First-principles data

hexagonal Sc2NbB6 in P6/mmm
functional: r²SCAN
ΔE_f: -1.0 eV per atom

Cu9In2Ge in I4/mmm, I4/mmm order with 56% unlike pairs
functional: HSE06
remark: doubtful: it includes the strain energy of another functional's geometry
ΔE_f: 0.0 eV per atom

orthorhombic Ti2P in Pnma
functional: r2SCAN+rVV10
remark: doubtful: it includes the strain energy of another functional's geometry
ΔE_f: -1.2 eV per atom

rhombohedral CaUO4 in R-3m
functional: HSE06
remark: doubtful: it includes the strain energy of another functional's geometry
ΔE_f: -3.4 eV per atom
lab value: formation enthalpy -478.4 kcal/mol, or -3.458 eV/atom (298 K)

Cd4SeTe3 in P3m1
functional: PBEsol+D3(BJ)
remark: doubtful: it includes the strain energy of another functional's geometry
ΔE_f: -0.3 eV per atom

rhombohedral LiRuS3 in R-3
functional: SevenNet-l3i5 (machine-learned potential)
ΔE_f: -0.5 eV per atom

triclinic C4N5S3 in P-1
functional: r²SCAN
remark: doubtful: it includes the strain energy of another functional's geometry
ΔE_f: 0.3 eV per atom

rhombohedral CdIn2SiO6 in R3
functional: r²SCAN
ΔE_f: -2.0 eV per atom